compound & symmetry & case & theory & remark & result \\
\hline
clean (0001) surface of ruthenium & - & C atom (in C13H17HfO; bonded to H, 2 C and Hf, and to Ru of the surface; one of 2 alike) of reacted Hf(MeCp)2Me(OMe) (split into C13H17HfO (on Ru) and CH3 (on Ru)), coverage 0.63 per nm² & RPBE ΔSCF on r²SCAN+rVV10 geometries & not checked against measurements; other products may be lower & core-level C 1s binding-energy shift (relative to C bonded to H, 2 C and Hf in gaseous Hf(MeCp)2Me(OMe), a mean over 4 such atoms, after adding the adsorbate-free surface's work function) -0.34 eV \\
amorphous In-Zn oxide (In:Zn = 1:2) & - & In atom (neighbours O at 2.15, 2.18, 2.21, 2.24, 2.28 and 2.28 Å; nearest metal Zn at 3.00 Å), defect-free, quenched sample 5 & HSE06 ΔSCF on r²SCAN geometries & not checked against measurements; a learned potential made the glass & E$_{B}$(In 3d) − ⟨E$_{B}$(In 3d, defect-free film)⟩ 0.03 eV \\
amorphous InGaZnO_x (In/Ga/Zn molar ratio 3/2/1) & - & O atom (bonded to 3 In and 1 Ga; 3.08 Å from the defect) at interstitial H (charge -1; as a hydroxyl; nearest metals Ga at 2.3 Å, In at 2.3 Å, In at 2.6 Å, In at 2.9 Å and Ga at 2.9 Å) & r2SCAN meta-GGA & such values missed their lab check; a learned potential made the glass; it may ionize in a larger cell; metals trap two of the electrons, and in HSE06 such forms are almost never as stable as charge +1 & ¹⁷O quadrupolar coupling constant C_Q 2.79 MHz; asymmetry parameter η of the electric field gradient tensor 0.72 \\
amorphous InGaZnO_x (In/Ga/Zn molar ratio 1/1/2) & - & O atom (neighbours Ga at 1.89 Å (which has 5 O), Zn at 2.05 Å (4 O), Zn at 2.15 Å (4 O), In at 2.16 Å (5 O)), defect-free, quenched sample 5, 1 eV broadening, energy scale calibrated to ZnO's measured peak & r²SCAN with a full core hole & not checked against measurements; a learned potential made the glass & O K-edge absorption cross section at the 1st of 2 peaks 1.22 Mb; X-ray absorption cross-section σ at the 2nd of 2 O K-edge peaks 0.66 Mb \\
F-43m ZnTe host with indium incorporated at 3.12% of the zinc lattice positions (5.6×10²⁰ cm⁻³) & - & periodic array of neutral dopants, at the undoped r2SCAN+rVV10 lattice, no spin-orbit coupling & LAK on r²SCAN geometries & not checked against measurements & conduction band energy at the L point with respect to the CBM in the pristine host 0.255 eV \\
amorphous Ga2O3 & - & Ga atom (neighbours O at 1.80, 1.85, 1.88 and 1.93 Å; nearest metal Ga at 2.98 Å; 7.28 Å from the defect) at an O vacancy (charge +1; the missing O was bonded to 3 Ga; nearest metals Ga at 1.9 Å, Ga at 2.2 Å, Ga at 3.1 Å, Ga at 3.1 Å and Ga at 3.2 Å) & LAK on r²SCAN geometries & not checked against measurements; a learned potential made the glass; the isotropic part lacks core polarization; this form is never the stable one in HSE06 & isotropic hyperfine coupling a$_{iso}$ of gallium-69 230 MHz; smallest-magnitude ⁶⁹Ga A-tensor principal value 220 MHz; gallium-69 principal hyperfine parameter A of intermediate magnitude 221 MHz; largest-magnitude principal value of the ⁶⁹Ga hyperfine tensor 249 MHz \\
zircon (ZrSiO$_{4}$) & - & nearest-neighbor V$_{O}$–Y$_{Zr}$ pair, charge 0, spin 1/2, about Cs symmetry, nucleus: O with 1 Si at 1.61 Å and 2 Zr at 2.23 to 2.25 Å, 1.61 Å from the atom with the most spin & DD-PBE0 on HSE06 geometries & this charge is never the stable one & isotropic hyperfine interaction with the oxygen-17 nucleus -54.6 MHz; anisotropic ¹⁷O hyperfine coupling constant b (A∥ = a + 2b) -14.1 MHz; nuclear quadrupole coupling constant of ¹⁷O 3.49 MHz; site spin magnetisation (Voronoi-cell integration) 0.088 electrons \\
the reaction Mo(C6H6)2* → Mo(cyclo[CCHCHCHCHCH])(C6H6)* + H* on Mo(110) precovered with 9.1 CO per nm² & - & 1.75 nm² cell & RPBE//rev-vdW-DF2 & the barrier may be too low, as DFT didn't follow the whole path; any barrier to entering the layer is left out; DFT didn't follow the whole path & apparent activation energy relative to the gas-phase reactant 1.59 eV \\
diamond-cubic Ge & Fd-3m & Ga on Ge's site next to interstitial O, at the measured lattice, charge -1, C1 but nearly Cs symmetry, atom: the defect's O, with 2 Ge as neighbours & r2SCAN meta-GGA & - & highest single-atom vibrational wavenumber with all other atoms frozen 790 cm⁻¹; Einstein-oscillator wavenumber ν̃_E for one atom vibrating along its second-stiffest axis in an otherwise rigid lattice 371 cm⁻¹; single-atom vibrational frequency in the softest direction with all other atoms frozen 116 cm⁻¹ \\
rutile SnO$_{2}$ & - & nearest-neighbor Zn$_{Sn}$–Al$_{Sn}$ pair, charge -2, spin 1/2, about Cs symmetry, nucleus: Al with 6 O at 1.88 to 2.01 Å, part of the defect, 2.01 Å from the atom with the most spin & HSE06 hybrid DFT & the isotropic part lacks core polarization & a$_{iso}$(²⁷Al) -17.0 MHz; b(²⁷Al) = (A$_{∥}$ − A$_{iso}$)/2 1.06 MHz \\
gas-phase oxidative addition Ir(acac)(cod) + N2H4 → Ir(acac)(NH2)2(cod) & - & acac: acetylacetonate, cod: 1,5-cyclooctadiene & ωB97M-V//ωB97X-D3(BJ) & spin-contaminated & Eckart κ(T) for the highest transition state at T = 100 °C 1.5; Eckart κ(T) for the highest transition state at T = 200 °C 1.3; Eckart κ(T) for the highest transition state at T = 300 °C 1.2; Eckart κ(T) for the highest transition state at T = 400 °C 1.1 \\
the reaction MoH2(cyclo[CCHCHCHCH])(Cp)* → MoH2(Cp)* + cyclo[CCHCHCHCH]* on Mo/N-terminated β-Mo2N(001) & - & - & harmonic transition-state theory on RPBE//rev-vdW-DF2 & an adsorbate's ring lies on the surface, and has nearly left its metal & log10 k$_{fwd}$ (s⁻¹) at 200 °C 12.4; log10 k$_{fwd}$ (s⁻¹) at 300 °C 12.7; log10 k$_{fwd}$ (s⁻¹) at 400 °C 12.8 \\
ferroelectric orthorhombic HfO$_{2}$ & - & nearest-neighbor Al$_{Hf}$–Al$_{Hf}$ pair, charge -1, spin 1/2, about C1 symmetry, nucleus: Hf with 7 O at 2.03 to 2.30 Å, 2.2 Å from the atom with the most spin & DD-PBE0 on HSE06 geometries & this charge is never the stable one; the electron may be partly the host's own & site spin magnetisation (Voronoi-cell integration) -0.006 electrons \\
ZnF2(110) & - & ligand transfer F* + Sn(acac)2 → acac* + SnF(acac), which hands acac to a top Zn atom (originally bonded to 5 F), 1.65 nm² cell & HSE06-D3(BJ)//r²SCAN+rVV10 & not checked against measurements & energy of adsorption before the reaction step (negative if bound) -2.09 eV; E$_{rxn}$, isolated reactants to isolated products -0.69 eV \\
substrate-free ZrO$_{2}$ film with a thickness of 6 cation layers, cut parallel to the (100) plane of the polar Pca21 crystal & - & polar axis c, with 4 H2O taken up on each face per 26 Å² cell & r²SCAN+rVV10 & not checked against measurements; the bare film is only metastable; some molecules are loosely bound and turn easily; sensitive to the arrangement of H & change in ionization potential relative to the bare film (from the bulk VBM, averaged over both surfaces) -1.29 eV \\
gas-phase dissociative ionization e⁻ + V(tBu)Cl3 → V(tBu)Cl2⁺ + Cl + 2 e⁻ & - & - & B2GP-PLYP-D3(BJ)//ωB97X-D3(BJ) & not checked against measurements; spin-contaminated & thermochemical threshold E$_{th}$(0 K) 11.30 eV \\